## BaNiO2 (I212121)
a study of an altermagnet's splitting in HSE06 (with r2SCAN+U's k-mesh correction) results
mean AM spin splitting at the HSE06 level: 0.042 eV

## NiAlSi (I4/mmm), spin polarisation off
r²SCAN results
V/N: 13.8 Å³/atom

## HgAlCrS4 (Imma)
r²SCAN results
V/N: 19.5 Å³/atom

## Li11BiO8 (P-1)
HSE06 results
calculated minimum direct energy gap: 3.40 eV

## NaCaYH6 (P-6)
r2SCANh results
calculated minimum direct energy gap: 4.72 eV
ρ_calc: 2.58 g/cc
energy relative to the most stable decomposition products: -16 meV/atom

## La5Sb3As (P63/mcm)
r²SCAN results
E_form: -1.42 eV atom⁻¹

## CaMg2MnH8 (P-3m1)
r²SCAN results
remark: the magnetic order is undecided
magnetic moment per atom: 0.00 μB/atom

## NaMn2CrO6 (P63/m)
r2SCAN+rVV10 results
E_form: -2.19 eV atom⁻¹

## Y2Ni2Ir2P3 (I-4m2)
r²SCAN results
V/N: 15.8 Å³/atom

## Ba2PBr (R-3m)
r²SCAN results
E_form: -1.85 eV atom⁻¹

## InOI (Pmmn)
rev-vdW-DF2 results
V/N: 24.5 Å³/atom

## CdSnSeCl2 (Cmcm)
HSE06 results
calculated band gap: 3.06 eV

## CeYSc2O6 (Pmn21), temperature: 2400
PET-OMat, by classical dynamics at 300 K results
linear thermal expansivity at 300 K by molecular dynamics using a universal machine-learned force field: 11.5 10⁻⁶/K

## Y3RhTe4 (I-42d)
r2SCAN+rVV10 results
V/N: 26.4 Å³/atom

## Sr2TiSiO6 (Fm-3m)
HSE06 results
magnetic moment per atom: 0.00 μB/atom

## CsLiHgS2 (Cmme)
r2SCAN+rVV10 results
calculated band gap: 2.87 eV

## Mn3FeIr6 (Pmma)
r²SCAN results
E_form: -0.27 eV atom⁻¹

## KCrSn2O6 (P2/m)
r2SCAN+U results
maximum atomic magnetic moment μ_max: 2.46 μ_B
saturation magnetisation μ_0M_s: 0.00 T
FM stabilisation energy against the most favourable competing order: -2.2 meV per magnetic atom

## Cs2SrBr2Cl2 (I212121)
DD-r2SCANH with spin-orbit coupling results
DD-r2SCANH minimum direct gap minus fundamental gap: 0.06 eV

## NaMn2N2 (I4/mmm)
r²SCAN results
V/N: 13.6 Å³/atom

## ZnNi2WO6 (R3)
r2SCAN+U results
E_form: -1.70 eV atom⁻¹

## VO (Cmcm)
r2SCAN+U results
E_form: -2.11 eV atom⁻¹
experiment: VO (Fm-3m): formation enthalpy = -100 kcal/mol (298 K)

## Li6Co3I14 (P-1)
r2SCAN+rVV10 results
maximum atomic magnetic moment μ_max: 2.52 μ_B
saturation magnetisation μ_0M_s: 0.00 T
FM stabilisation energy against the most favourable competing order: -6.7 meV per magnetic atom

## Cs2HBr (P4/mmm)
HSE06 results
calculated minimum direct energy gap: 4.46 eV

## NiRuF6 (R-3)
r2SCAN+rVV10 results
maximum atomic magnetic moment μ_max: 1.68 μ_B
saturation magnetisation μ_0M_s: 0.00 T
FM stabilisation energy against the most favourable competing order: -20 meV per magnetic atom

## Cu2SnS3 (Cc)
r²SCAN results
ρ_calc: 4.74 g/cc
energy relative to the most stable decomposition products: 20 meV/atom
cohesive energy of the solid: 3.72 eV atom⁻¹
experiment: density = 4.708 g/cm³ (monoclinic, X-ray density)

## Li5OCl3 (P63/mcm)
HSE06 results
calculated band gap: 5.46 eV

## MnPa2O6 (I4/mmm)
r2SCAN+U results
E_form: -3.54 eV atom⁻¹

## CsScSi2O5(OH)2 (P21)
DD-r2SCANH with spin-orbit coupling results
calculated band gap: 8.77 eV

## Hg3Tc2O8 (P-1)
r2SCAN+rVV10 results
V/N: 17.6 Å³/atom

## Nb5MoN3 (Cm)
r²SCAN results
E_form: -0.93 eV atom⁻¹

## ScMgAg (P-62m)
PBE results
bulk modulus K: 63 GPa